Task: estimate the HSE06 result for CsV₂Cl₆ (space group C2/m).
Answer: calculated lowest direct bandgap 1.06 eV

Q: What does r2SCAN give for RbOsIrP₂ (space group I-4m2)?
A: The width of the photon-energy range with hyperbolic dispersion is 0.32 eV and the interband ε_2 averaged over 800–2500 nm is 3.3.

Q: What does r2SCAN+rVV10 give for oxammite ((NH₄)₂C₂O₄·H₂O)?
A: The effective electron mass in the c direction is 1.7 m0, the electron effective mass along [100] is 1.8 m0 and the b-axis electron effective mass is 2.5 m0.

Q: What does r2SCAN give for BaCu₃Rh₄O₁₂ (space group Im-3)?
A: The net magnetic moment μ is 0.1 μB per atom.

Q: What does HSE06 give for ZrTiSi₂ (space group Pmc2₁)?
A: The calculated electronic band gap is 0.0 eV.

Q: What does r2SCAN give for Pd₃Pt₂Cu₄ (space group C2/m)?
A: The D(E_F) with spin-orbit interaction is 0.64 per eV per atom.

Task: estimate the r2SCAN result for Cu₃InCr₈S₁₆ (space group R3m).
Answer: stiffness matrix element C11 151 GPa, stiffness matrix element C12 70.2 GPa, stiffness matrix element C13 63.1 GPa, stiffness matrix element C33 156 GPa, stiffness matrix element C44 36.5 GPa and stiffness matrix element C14 -4.8 GPa

Q: What does HSE06 give for CrZrSe₃ (space group R-3)?
A: The calculated energy gap for one spin direction is 1.89 eV.

Task: estimate the r2SCAN shifted to the HSE06 gap result for Cs₂TlScF₆ (space group Fm-3m).
Answer: threshold energy for direct absorption of 10 per micrometer 6.63 eV, coefficient of direct absorption for 589 nm light 0.00 per μm and theoretical maximum power conversion efficiency of a 0.5 μm thick solar cell from direct absorption 0.0 %

Q: What does r2SCAN give for ScPd2InGa2 (space group P-3m1)?
A: The L* is 78, the redness (a*) is 6, the b* is 9 and the CIELAB chroma C* is 10.

Task: estimate the r2SCAN+rVV10 result for Rb₃Y₂PuTe₆ (space group C2/m).
Answer: V_zz at the Y nucleus 0.37 ×10²¹ V/m² and η_Q(Y) 0.17

Q: What does r2SCAN give for Er₂Ru₃Si₅ (space group Ibam)?
A: The Er-5d N(E_F) per eV per Er atom is 0.13, the Ru-4d N(E_F) per eV per Ru atom is 0.20 and the Si-3p N(E_F) per eV per Si atom is 0.085.